Ir8YSr3 (No. 8), neutral He interstitial defect (He_i), 36-atom supercell by r2SCAN -> largest shift of a host atom 0.315 Å
Ga2In2N3As (No. 160), neutral vacancy on the N sublattice (VN) (next to 1 Ga), 32-atom supercell by r2SCAN -> largest shift of a host atom 0.434 Å
PdMgSrBa (No. 160), neutral H interstitial defect (H_i), 28-atom supercell by r2SCAN -> largest shift of a host atom 0.247 Å
VMo3S3Te5 (No. 1), neutral S self-interstitial (S_i), 24-atom supercell by r²SCAN+rVV10 (remark: doubtful: the cells may differ in a second way, such as a distortion that only some of them made, so their differences needn't come from the stated change) -> largest shift of a host atom 1.827 Å
TlFe2S2 (No. 139), neutral H interstitial defect (H_i), 25-atom supercell by r2SCAN -> largest shift of a host atom 0.234 Å
Ge11Si (P-4m2), neutral Cu interstitial, 24-atom cell by r2SCAN -> largest shift of a host atom 0.071 Å
AgNiSr3 (No. 2), neutral B interstitial defect (B_i), 30-atom supercell by r2SCAN -> largest shift of a host atom 1.529 Å
CuNi14Cr (No. 123), neutral B interstitial defect (B_i), 32-atom supercell by PBEsol -> largest shift of a host atom 0.136 Å
Al2InBP4 (No. 160), neutral O interstitial defect (O_i), 32-atom supercell by r2SCAN -> largest shift of a host atom 0.412 Å
Zn3Cd2MgSe6 (No. 8), neutral O interstitial defect (O_i), 36-atom supercell by r2SCAN -> largest shift of a host atom 0.796 Å
Al6GaAg2 (No. 12), neutral N interstitial defect (N_i), 27-atom supercell by r2SCAN -> largest shift of a host atom 0.368 Å
Cu3PS4 (P-43m), neutral S interstitial, 32-atom cell by r2SCAN -> largest shift of a host atom 1.511 Å
Ba4P2S (No. 141), neutral P self-interstitial (P_i), 28-atom supercell by r2SCAN -> largest shift of a host atom 1.016 Å
ordered AlTa0.5Nb0.5O4 (No. 8), neutral He interstitial defect (He_i), 36-atom supercell by HSE06 -> largest shift of a host atom 0.038 Å
Zn2CuBa (No. 166), neutral Cu self-interstitial (Cu_i), 32-atom supercell by r2SCAN -> largest shift of a host atom 1.113 Å
Ti2Cl3Br3 (P-62m), neutral Cl interstitial, 24-atom cell by r²SCAN+D3(BJ) -> largest shift of a host atom 1.694 Å
Ti2CSb (No. 166), neutral O interstitial defect (O_i), 28-atom supercell by r2SCAN -> largest shift of a host atom 0.620 Å
ordered InAs0.4Sb0.6 (No. 8), neutral H interstitial defect (H_i), 30-atom supercell by r2SCAN -> largest shift of a host atom 0.534 Å
CaSb2O4 (No. 12), neutral Li interstitial defect (Li_i), 28-atom supercell by r²SCAN+D3(BJ) -> largest shift of a host atom 0.440 Å
Cs2LiRhCl6 (P-3m1), neutral O interstitial, 30-atom cell by HSE06 -> largest shift of a host atom 0.935 Å
Ba4NaB3N6 (No. 229), neutral Ba self-interstitial (Ba_i), 28-atom supercell by r2SCAN -> largest shift of a host atom 0.600 Å
Al4Ga3BN8 (No. 8), neutral vacancy on the Al sublattice (VAl) (site 2 of 3), 32-atom supercell by r2SCAN (remark: doubtful: the run may have ended in a false, metastable or unconverged electronic or spin state) -> largest shift of a host atom 0.294 Å
Al4CoFe2 (No. 139), neutral Al self-interstitial (Al_i), 28-atom supercell by r2SCAN -> largest shift of a host atom 0.238 Å
IrBa2O4 (No. 139), neutral vacancy on the O sublattice (VO) (next to 1 Ir), 35-atom supercell by r2SCAN -> largest shift of a host atom 0.226 Å